First-principles data

The (112̄0) surface plane of Cu₃Ni₄Co [No. 156] (d_slab = 3.7 Å) was studied in SevenNet-0 (machine-learned potential), where its surface energy equals 1.9 J/m2.

Within DFT-PBEsol, the (010) surface plane of AgAuCa₄N₂ [No. 38] (d_slab = 8.8 Å) is found to have a surface energy of 1.1 J/m2.

Within r²SCAN-L, the (101̄0) surface plane of AlAg₅ [No. 189] (d_slab = 17.1 Å) (remark: doubtful: it includes the strain energy of another functional's geometry) is found to have a surface energy of 1.0 J/m2.

The (101̄1) surface plane of hexagonal yttrium disilicide (d_slab = 13.1 Å) was studied in DFT-HSE06 (remark: doubtful: it includes the strain energy of another functional's geometry), where its surface energy equals 0.6 J/m2.

The (112̄0) surface plane of MoW₄Nb [No. 156] (d_slab = 6.7 Å) was studied in MS-B86bl (remark: doubtful: it includes the strain energy of another functional's geometry), where its surface energy equals 3.3 J/m2.

The (0001) surface of In2Se [P63/mmc] (5.6 Å film) was studied in HSEsol+SOC (remark: doubtful: it includes the strain energy of another functional's geometry), where its surface energy equals 0.2 J/m2.

The (001) surface plane of ScSbO₄ [No. 14] (d_slab = 7.9 Å) was studied in SCAN+rVV10 (remark: doubtful: it includes the strain energy of another functional's geometry), where its surface energy equals 1.8 J/m2.

The (110) surface plane of WVNbTa [No. 216] (d_slab = 6.7 Å) was studied in r²SCAN+SOC, where its surface energy equals 2.7 J/m2.

Within SevenNet-l3i5 (machine-learned potential), the (110) surface of TaCu2Al [P4mm] (4.0 Å film) is found to have a surface energy of 1.7 J/m2.

Within MACE-MPA-0 (machine-learned potential), the (100) surface plane of BiCoLa₃ [No. 140] (d_slab = 14.9 Å) (remark: doubtful) is found to have a surface energy of 0.7 J/m2.

The (11-20) surface of ScZrSnC [P63mc] (8.3 Å film) was studied in DFT-r2SCAN, where its surface energy equals 1.9 J/m2.

The (112̄0) surface plane of ordered Cs₀.₅Rb₀.₅LaO₂ [No. 187] (d_slab = 7.4 Å) was studied in SevenNet-l3i5 (machine-learned potential), where its surface energy equals 0.5 J/m2.

Within DFT-PBEsol, the (001) surface plane of TiLu₂O₅ [No. 63] (d_slab = 5.1 Å) is found to have a surface energy of 1.5 J/m2.

The (001) surface plane of AlCu₂Co₂ [No. 139] (d_slab = 21.3 Å) was studied in EAM (force field), where its surface energy equals 1.6 J/m2.

Within WC, the (101̄0) surface plane of SnPd₆Sb₂ [No. 189] (d_slab = 12.9 Å) (remark: doubtful: it includes the strain energy of another functional's geometry) is found to have a surface energy of 1.2 J/m2.

Within DFT-PBEsol, the (110) surface of TiVO3 [P21/m] (9.8 Å film) is found to have a surface energy of 1.5 J/m2.

Within BLYP, the (110) surface plane of ZnAuTi₄ [No. 123] (d_slab = 8.5 Å) (remark: doubtful: it includes the strain energy of another functional's geometry) is found to have a surface energy of 1.7 J/m2.

Within DFT-r2SCAN, the (001) surface plane of Al₂CuTi₃ [No. 10] (d_slab = 20.5 Å) is found to have a surface energy of 1.9 J/m2.

The (112̄0) surface plane of RhTeS₂ [No. 166] (d_slab = 5.3 Å) was studied in DFT-PBEsol, where its surface energy equals 0.8 J/m2.

The (112̄0) surface plane of BiGa₄In [No. 191] (d_slab = 11.8 Å) was studied in PBEsol+D3 (remark: doubtful: it includes the strain energy of another functional's geometry), where its surface energy equals 0.7 J/m2.

Within DFT-r2SCAN, the (100) surface plane of InTi₃N [No. 12] (d_slab = 8.9 Å) is found to have a surface energy of 1.7 J/m2.

The (100) surface plane of CsAsF₄ (cesium tetrafluoroarsenate(III)) [No. 5] (d_slab = 7.6 Å) was studied in DFT-PBEsol, where its surface energy equals 0.1 J/m2.

The (110) surface of Sc3Pd2 [P4/mmm] (4.6 Å film) was studied in DFT-PBEsol, where its surface energy equals 1.2 J/m2.

Within MACE-MPA-0 (machine-learned potential), the (110) surface plane of Ga₃FeSc₄ [No. 123] (d_slab = 4.5 Å) is found to have a surface energy of 1.2 J/m2.

Within DFT-r2SCAN, the (010) surface plane of ordered Mg₀.₅Zn₀.₅Se₀.₇₅Te₀.₂₅ [No. 8] (d_slab = 4.2 Å) is found to have a surface energy of 0.4 J/m2.

The (100) surface of ScGe2 [Cmcm] (7.7 Å film) was studied in PET-OMat-S (machine-learned potential), where its surface energy equals 1.3 J/m2.

Within vdW-DF3-opt1, the (010) surface plane of In₂CuAg₂Au₃ [No. 8] (d_slab = 7.5 Å) (remark: doubtful: it includes the strain energy of another functional's geometry) is found to have a surface energy of 0.8 J/m2.

The (100) surface plane of AgSr₈ [No. 139] (d_slab = 13.7 Å) was studied in DFT-PBEsol, where its surface energy equals 0.4 J/m2.

Within vdW-DF3-opt2, the (100) surface plane of Cd₃BeTe₄ [No. 121] (d_slab = 15.7 Å) (remark: doubtful: it includes the strain energy of another functional's geometry) is found to have a surface energy of 0.8 J/m2.

The (11-20) surface of AlB2-type CrB2 [P6/mmm] (5.9 Å film) was studied in DFT (LDA) (remark: doubtful: it includes the strain energy of another functional's geometry), where its surface energy equals 3.1 J/m2.

Within DFT-PBEsol, the (110) surface plane of Al₂ZnSc₃ [No. 123] (d_slab = 9.3 Å) (remark: doubtful: the cells may differ in a second way, such as a distortion that only some of them made, so their differences needn't come from the stated change) is found to have a surface energy of 1.5 J/m2.

Within DFT (LDA), the (101) surface of Zr4CoGa [P4/mcc] (8.3 Å film) (remark: doubtful: it includes the strain energy of another functional's geometry) is found to have a surface energy of 1.9 J/m2.